Simulation summary

crystal, symmetry, system, method, result
Ta2W4CN5, P3m1, "neutral W vacancy (site 1 of 4), 48-atom cell", r2SCAN+D3(BJ)-ATM+SOC, N(E) within ~0.4 eV of E_F 0.293 states/eV per atom
intermetallic NiCu5Al4, "P3m1, no. 156", "Si dopant on an Al site (site 1 of 4), Si doping level: 25%", PBEsol, unit-cell parameter a 2.649 Å; c-axis lattice parameter 20.92 Å; average bond length at the dopant site (12 nearest neighbors) 2.650 Å; relative variation of the volume per atom -1.709 %